Calculated properties

Within r2SCAN with HSE06 band edges, C$_\text{O}$ in BaTiO$_3$ in Amm2 (crystallographic site 4e, x/a = 0.5, y/b = 0.24, z/c = 0.27) (remark: By its imaginary polar vibration the perfect crystal would distort at 0 K, and these numbers are for the undistorted form) is found to have a 0–0 transition energy for hole capture starting from charge state -2 of 2.58 eV, a lattice relaxation energy for hole capture by the -2 charge state of 0.80 eV, a ⟨ħω⟩ (h⁺ capture, initial q = -2) of 64 meV, a Huang–Rhys factor S (lower bound, hole capture, q = -2) of 12.5, a classical hole capture barrier (q = -2) of 1.00 eV and a peak emission energy E$_{em}$ for hole capture at charge -2 (if radiative) of 1.79 eV.